- ordered Sn0.5Ge0.5O2, two-dimensional crystal: PBE (remark: doubtful) CBM depth below vacuum 5.60 eV
- TiS2, sheet: PBE CBM depth below vacuum 5.76 eV
- ordered W0.5Mo0.5S2, two-dimensional crystal, uniaxial strain of +1.5% parallel to the shortest primitive vector: PBEsol CBM depth below vacuum 4.14 eV
- ordered GaSe0.25S0.75, two-dimensional crystal: HSE06@PBE (remark: doubtful) CBM depth below vacuum 3.50 eV
- Bi2Sb2SeTe5, two-dimensional crystal, uniaxial strain of +1.5% parallel to the shortest primitive vector: HSE06+D3(BJ) CBM depth below vacuum 4.44 eV
- SSeW, two-dimensional crystal: LDA (remark: doubtful) CBM depth below vacuum 4.20 eV
- V2O5, sheet, +3% uniaxial strain along a shortest lattice vector: PBE CBM depth below vacuum 6.75 eV
- GaSe, sheet, +2.4% biaxial strain in its plane: PBEsol CBM depth below vacuum 4.20 eV